r2SCAN meta-GGA run on Sc5CoNi4 in P4/mmm, (110) surface, 6.6 Å film (remark: doubtful: it includes the strain energy of another functional's geometry) finished: surface energy γ = 1.56 J m-2
SG4 run on tetragonal Zr2Si in I4/mmm, #139, (1 0 0)-oriented surface, thickness t = 5.8 Å finished: electronic density of states near the Fermi level (within about 0.2 eV) = 1.130 states/eV per atom
HSE06 hybrid DFT run on HfPtGe in P-62m, (10-10) surface, 5.8 Å film finished: electronic density of states near the Fermi level (within about 0.2 eV) = 0.592 states/eV per atom
BEEF-vdW run on tetragonal ZnRh2Mg2 in P4/mbm, #127, (1 0 0)-oriented surface, thickness t = 12.9 Å finished: workfunction = 4.04 eV
TASK run on rhombohedral GaSc2Y2N5 in R-3m, #166 finished: computed widest band gap in the vicinity of the Fermi level = 1.204 eV, computed E_gap (HOMO-LUMO) = 1.204 eV
DFT-LDA run on trigonal Ag3RbSe2 in P-3m1, #164, Cl(Se) defect, 1 of 12 replaced finished: total spin moment ms of the cell = 1 μB, max. atomic spin moment ms = 0.161 μB
r2SCAN+D3(BJ)-ATM run on rhombohedral Zn2Au4YMg in R-3m, #166, Sc(Y) defect, 1 of 4 replaced finished: electronic density of states near the Fermi level (within about 0.4 eV) = 0.350 states/eV per atom
vdW-DF2 run on tetragonal NbAlO4 in I41md, #109, (1 1 0)-oriented surface, thickness t = 9.1 Å (remark: doubtful: it includes the strain energy of another functional's geometry) finished: surface energy γ = 0.95 J m-2
BEEF-vdW run on InGaTe5 in Cmc21 (remark: doubtful: it includes the strain energy of another functional's geometry) finished: E_mix (ref. Ga2Te5 and In2Te5, both Cmc21) = 3.618 meV/atom
MS1 run on Ni6InSb in P-6m2, neutral In-on-Ni antisite (site 2 of 2), 24-atom cell finished: electronic density of states near the Fermi level (within about 0.4 eV) = 0.730 states/eV per atom
HSE06 hybrid DFT run on trigonal Al3GaPAs3 in P3m1, #156, v(As) (q = 0) defect (next to 3 Al and 1 Ga), relative to the pure elements, supercell of 32 atoms (remark: doubtful: it includes the strain energy of another functional's geometry) finished: E_form = 4.25 eV
DFT (PBEsol) run on La3Co in Pnma, (100) surface, 10.4 Å film finished: surface energy γ = 1.02 J m-2